DFT results

LaAgZn$_2$ (No. 225) / r2SCAN-L / density of states N(E) averaged over approximately E$_F$ ± 0.2 eV 0.433 states/eV per atom / avg. Fermi velocity v$_F$ 4.625 10⁵ m/s
Heusler TiCo$_2$Si / AM05 / density of states N(E) averaged over approximately E$_F$ ± 0.2 eV 0.652 states/eV per atom / avg. Fermi velocity v$_F$ 2.124 10⁵ m/s / spin polarisation in the vicinity of the Fermi level -1.32 % / highest spin magnetic moment among all atomic sites 0.891 μ_B
Ti$_2$TaGe$_3$ (No. 47) / HSE / density of states N(E) averaged over approximately E$_F$ ± 0.2 eV 0.568 states/eV per atom
LaAgZnGa$_2$ (No. 119) / OFR2 / density of states N(E) averaged over approximately E$_F$ ± 0.2 eV 0.377 states/eV per atom
Zn2SnPbSb4 (I-4), at 1.5 GPa / optPBE-vdW / density of states N(E) averaged over approximately E$_F$ ± 0.2 eV 0.094 states/eV per atom
δ′-Ti$_2$N (No. 141), +1% (001) biaxial strain / r²SCAN / density of states N(E) averaged over approximately E$_F$ ± 0.2 eV 0.441 states/eV per atom / strain energy 3.657 meV/atom / mean in-plane stress σ$_∥$ (positive = tensile) 4.490 GPa
TaRu$_3$Ge$_2$ (No. 123), uniaxial strain ε = +1.6% along [001] / r²SCAN / density of states N(E) averaged over approximately E$_F$ ± 0.2 eV 0.583 states/eV per atom / uniaxial stress σ (positive in tension) 3.338 GPa
WCuAl (Fmmm) / r2SCAN+rVV10 / density of states N(E) averaged over approximately E$_F$ ± 0.2 eV 0.401 states/eV per atom